AlScN2 (Pmc21, no. 26), +0.75% uniaxial strain along [010]
functional: PET-MAD-S 1.6 (machine-learned potential)
remark: doubtful: it relaxed to a cell whose proportions differ from the given one's by over 8%
atomic volume: 12.2 A^3/atom